Simulation summary

Formula & Symmetry & System & Theory & Smallest-magnitude principal component of the carbon-13 HFC tensor [MHz] & Principal ¹³C hyperfine coupling constant of intermediate magnitude [MHz] & A(¹³C) principal value (largest in magnitude) [MHz] & Core polarisation term of the ¹³C isotropic HFCC [MHz] \\
\hline
cubic diamond (carbon) & - & substitutional Na atom, charge -1, spin 1, about C2v symmetry, nucleus: C with 4 C at 1.54 to 1.56 Å, 2.56 Å from the atom with the most spin, mean of 2 alike & HSE06 & 5.45 & 7.12 & 7.62 & -1.11 \\
4H-SiC & P63mc & Mo on Si's site, 4H polytype, charge -1, spin 3/2, on the quasi-cubic site of Si, about Cs symmetry, nucleus: C with 3 Si at 1.85 Å and 1 Mo at 2.09 Å, 2.09 Å from the atom with the most spin & HSE06 & -10.5 & -12.1 & -12.5 & 0.61 \\